Simulation summary

When GeTeSe (P1, triclinic) is calculated with r2SCAN+rVV10 and r2SCAN, the peak electromechanical coupling k² of the shear thickness mode is 9.8 %, the maximum clamped-film piezoelectric constant e31,f is 0.54 C m⁻² and the maximum energy harvesting figure of merit is 1.8 GPa.
We ran r2SCAN+rVV10 and r2SCAN on Ba2HoInSe5 (Cmc21, orthorhombic) and found that its peak electromechanical coupling k² of the shear thickness mode is 0.6 %, its maximum clamped-film piezoelectric constant e31,f is 0.23 C m⁻² and its maximum energy harvesting figure of merit is 0.49 GPa.
We ran r2SCAN on liberite (lithium beryllium silicate) and found that its peak electromechanical coupling k² of the shear thickness mode is 5.7 %, its maximum clamped-film piezoelectric constant e31,f is 0.64 C m⁻² and its maximum energy harvesting figure of merit is 6.6 GPa.
We ran r2SCAN on Lu7YO12 (I212121, orthorhombic) and found that its peak electromechanical coupling k² of the shear thickness mode is 0.0 %, its maximum clamped-film piezoelectric constant e31,f is 0.03 C m⁻² and its maximum energy harvesting figure of merit is 0.01 GPa.
We ran r2SCAN+rVV10 and r2SCAN on GeP2Se6 (R3, rhombohedral) and found that its peak electromechanical coupling k² of the shear thickness mode is 0.8 %, its maximum clamped-film piezoelectric constant e31,f is 0.26 C m⁻² and its maximum energy harvesting figure of merit is 0.43 GPa.
When ZnInF4 (P1, triclinic) is calculated with r2SCAN, the peak electromechanical coupling k² of the shear thickness mode is 7.9 %, the maximum clamped-film piezoelectric constant e31,f is 1.03 C m⁻² and the maximum energy harvesting figure of merit is 8.3 GPa.
We ran r2SCAN on sodium orthothiostannate (P-421c, tetragonal) and found that its peak electromechanical coupling k² of the shear thickness mode is 5.2 %, its maximum clamped-film piezoelectric constant e31,f is 0.27 C m⁻² and its maximum energy harvesting figure of merit is 1.0 GPa.
We ran r2SCAN on Ba7Cl2F12 (P-6, hexagonal) and found that its peak electromechanical coupling k² of the shear thickness mode is 1.7 %, its maximum clamped-film piezoelectric constant e31,f is 0.28 C m⁻² and its maximum energy harvesting figure of merit is 0.91 GPa.